Simulation summary

compound  space group  system  method  remark  result
α-quartz GeO2  P3121  As migration by the interstitial mechanism, path: the lowest for long-range travel, charge -1  HSE06 hybrid DFT  not checked against measurements  migration energy barrier 1.39 eV
HfZrO4  Pc  La on Zr's site next to a vacancy of O, on the O site with 1 Hf + 2 Zr neighbours at a mean 2.11 Å, net spin 0 μB at charge +1 and 1 μB at charge 0  HISS  such values missed their lab check  emission linewidth at 0 K for electron capture by the +1 charge state 0.52 eV
diamond cubic elemental silicon  -  Au–Ge defect pair (Au(Si)–Ge(Si)), charge 0, spin 3/2, about C3v symmetry, nucleus: Ge with 3 Si at 2.38 Å and 1 Au at 2.52 Å, part of the defect, 2.52 Å from the atom with the most spin  HSE06 hybrid DFT  the ground state is unsure; the isotropic part lacks core polarization  principal HFCC A(⁷³Ge), smallest in magnitude -10.3 MHz; ⁷³Ge principal hyperfine coupling constant of intermediate magnitude -10.3 MHz; germanium-73 hyperfine interaction along the principal axis of strongest coupling -25.9 MHz
Al2O3(0001) (α phase, bare surface)  -  band of the antisymmetric C-H stretch of CH3 bonded to N (mixed with the antisymmetric C-H stretch of CH3 bonded to Si; the higher in wavenumber of 2 such; 2 modes per cell) at the reacting site after the step SiMe2(NMe2)2 → SiMe2(NMe2)* + NMe2*, lateral cell size 1.4 nm²  r2SCAN+rVV10  other bonds also changed, which the equation doesn't show; the product may have lower forms  average length of the stretching bonds 1.091 angstrom; Cartesian interatomic force constant along the bond 30.7 eV/Å²; contribution of the assigned motion to the band 76 %
anatase TiO2  I41/amd  Mg on Ti's site next to N on O's site, charge 0, spin 1/2, about Cs symmetry, nucleus: Ti with 5 O at 1.77 to 2.06 Å and 1 N at 2.02 Å, 2.02 Å from the atom with the most spin  PBEsol on HSE06 geometries  -  ⁴⁷Ti isotropic hyperfine coupling constant 3.55 MHz; ⁴⁷Ti anisotropic hyperfine coupling b (A∥ = a + 2b) 0.53 MHz; integrated spin magnetization in the atom's Voronoi volume 0.015 electrons
monoclinic hafnium(IV) oxide  -  Ti–O defect pair (Ti(Hf)–O(i)), charge +1, spin 1/2, about C1 symmetry, nucleus: Hf with 8 O at 2.08 to 2.35 Å, 2.17 Å from the atom with the most spin  DD-PBE0 on HSE06 geometries  -  integrated spin magnetization in the atom's Voronoi volume -0.012 electrons
unpassivated W(110) surface  -  reaction Me* + H* → CH4 (ligand's removal by adsorbed hydrogen; following CH4 → Me* + H*), 1.13 nm² slab cell  RPBE//r2SCAN+rVV10  not checked against measurements  energy of reaction to the separated products 0.30 eV; surface reaction energy excluding product desorption 0.41 eV; desorption energy of the gaseous product -0.11 eV
one CH4 molecule on free-standing monolayer h-BN with a 13-atom hole (the three rings about one B) whose 9 rim atoms each carry one H  -  -  r2SCAN+rVV10  -  ZPE correction (permeation TS minus free-gas reference) 0.028 eV
c-boron monophosphide  -  Ir on the B site  r2SCAN with HSE06 band edges  a charge may not be stable  q_min (lowest stable charge state) -1 e
molybdenum monophosphide  #187  F interstitial, most favorable position, F surrounded by 3 Mo and 6 P atoms, supplied by HF decomposition with H2 evolution  r2SCAN+rVV10 on rescaled r2SCAN geometries  not checked against measurements  solution energy without ZPE correction 3.35 eV; dissolution energy with r2SCAN zero-point correction 3.31 eV
CH3 adsorbed on Rh(211) precovered with 2.8 CH2CHCH2 per nm²  -  1.07 nm² cell  r2SCAN+rVV10//rev-vdW-DF2  the same calculation in rev-vdW-DF2 missed its lab check on clean surfaces; the slab's lower magnetic state isn't used  adsorption energy, with more negative values meaning stronger binding -1.99 eV; shift in adsorption energy vs. the clean surface (positive if weaker) 0.41 eV
RuSi  Pm-3m  Ca migration by the vacancy mechanism, on Si's site, paired with a vacancy of Si  RPBE on r2SCAN geometries  not checked against measurements; activation energies built on it missed their lab check  3D migration barrier 2.19 eV; E_saddle,max (solute hops) − E_min (solute–vacancy pair) 2.19 eV
cubic diindium trioxide  -  F interstitial  r2SCAN meta-GGA  the guest may have taken a host atom's site  Bader charge on F for defect charge state q = +1 -0.81 e
zinc-blende gallium monoarsenide  #216  C–vacancy defect pair (C(As)–Va(As)), charge -1, spin 1/2, about C1 symmetry, nucleus: Ga with 4 As at 2.45 to 2.48 Å, 4.09 Å from the atom with the most spin  DD-PBE0 on HSE06 geometries  this charge is never the stable one  integrated spin magnetization in the atom's Voronoi volume 0.029 electrons
bare AlAs (001) slab with a c(4×4)β surface reconstruction  -  reaction AsH2C(CH3)3(g) → AsHC(CH3)3* + H* (dissociative adsorption) at the two atoms of one dimer (bare As and bare As), for the centre dimer of a block in a cell of 1.28 nm²  rev-vdW-DF2//r2SCAN+rVV10  not checked against measurements  precursor-state adsorption energy before reaction (negative = bound) -0.46 eV; energy change from the separated reactants to the product, at the best site located -0.60 eV
gaseous MoCp2Br  -  name: bromobis(cyclopentadienyl)molybdenum  G0W0@ωB97X-D3(BJ)//ωB97X-D3(BJ)  not checked against measurements  binding energy of occupied level 7 counted down from the HOMO, degenerate levels counted once 9.8 eV; binding energy of occupied level 8 counted down from the HOMO, degenerate levels counted once 10.1 eV; binding energy of occupied level 9 counted down from the HOMO, degenerate levels counted once 10.2 eV; binding energy of occupied level 10 counted down from the HOMO, degenerate levels counted once 10.3 eV; binding energy of occupied level 11 counted down from the HOMO, degenerate levels counted once 12.7 eV; binding energy of occupied level 12 counted down from the HOMO, degenerate levels counted once 13.4 eV
bare Ir(111)  -  band of the scissor of CH2 bonded to C and Ir (mixed with the bend of CH bonded to two C and Ru; one mode per cell) at the reacting site after the step Ru(EtCp)2 → C14H17Ru* + H* (Ru(EtCp)2 dissociates at a C-H bond of an ethyl's CH3), 1.0 nm² cell  DFT (PBEsol)  such values missed their lab check in r2SCAN+rVV10; the product may have lower forms  wave number (harmonic) 1347 cm-1
titanium on Si sites in the tetragonal MoSi2(110) / Ta-terminated WC-type TaN(0001) coincidence interface  -  1 solute per 0.71 nm², 4:9 surface unit cell match, twist angle 0.1°, TaN strain 2.8% and 2.5%  RPBE  the same calculation in r2SCAN missed its lab check; an idealized interface, with no sites tried inside the TaN; the conductor would break within itself first  solute-induced change in the work of separation per solute atom in the Rice-Wang model, solute on the TaN side after fracture (negative = embrittling) 0.98 eV
OH⁻-mediated Ta–O bond scission in the Ta2O5 model cluster TaO(OH)2-OTaO(OH)2 in water  -  no further explicit waters, etchant at 1 mol/L, hydrolysis  LC-ωPBE-D3(BJ)/SMD//B3LYP-D4  this method missed its lab check; includes the metal's uptake of water; the metal may hold too few waters; with so few waters the separated reactants lie too high, so the etchant seems too reactive; forms with a further bridge, which can be much lower, were left out  reactant-complex free energy at 25 °C, referenced to the free reactants -122.0 kJ/mol; relative free energy of the product complex (PC) at 25 °C, with the sum of the isolated reactants set to zero -53.3 kJ/mol
cubic Y2O3  Ia-3  F on O's site next to Ge on Y's site, charge -1, spin 1/2, on the Y site with 6 O at a mean 2.28 Å, about C1 symmetry, nucleus: Y with 6 O at 2.28 to 2.32 Å, 3.29 Å from the atom with the most spin  DD-PBE0 on HSE06 geometries  the isotropic part lacks core polarization  isotropic hyperfine constant a of yttrium-89 0.10 MHz; ⁸⁹Y dipolar hyperfine coupling constant T (A∥ = A_iso + 2T) -0.78 MHz
Zn replacing Hf near the interface of an amorphous HfO2 layer on amorphous In3GaZn2O8  -  0.9 Å deep in the a-HfO2 layer measured from interface 2, bonded to 8 O  HISS  one site in one model; includes a wider rearrangement of the stack; involves a charge at which the stack's own anions bond to each other; the same calculation in HSE06 missed its lab check  Et − Ev (0/-2), a-In3GaZn2O8 2.13 eV
wurtzite aluminium nitride  -  B–Mg defect pair (B(Al)–Mg(Al)), charge state -1, C1 symmetry  HSE06 at r2SCAN's lattice  -  minimum B-N bond distance at the defect site 1.588 angstrom
interstitial Ag in amorphous Ta2O5  -  q = -1, average of the lowest-energy sites of the cells  r2SCAN meta-GGA  this method missed its lab check; a learned potential made the glass; charge or spin leaves the guest in some cells  distance between Ag and the closest atom 2.32 angstrom
BP (F-43m) at 6.25% Sn occupancy of the B site (2.7×10²¹ Sn atoms per cm³)  -  periodic charge-neutral doping, pristine r2SCAN lattice constants, SOC not included  HSE06 on r2SCAN geometries  not checked against measurements; the Fermi level is uncertain  Fermi energy measured from the bottom of the conduction band 0.497 eV